Computed values

crystal & symmetry & functional & remark & mixing enthalpy with respect to P63mc CaAgBi and P63mc PbAgBi [meV atom⁻¹] \\
\hline
CaPbAg2Bi2 & Cm, no. 8 & r²SCAN & doubtful: it includes the strain energy of another functional's geometry & 14.78 \\